{"formula": "AlAu₄Ag₂Sr₂", "sg": "I4/mmm, tetragonal", "xc": "r²SCAN", "states at Fermi level with spin-orbit coupling [per eV per atom]": 0.33}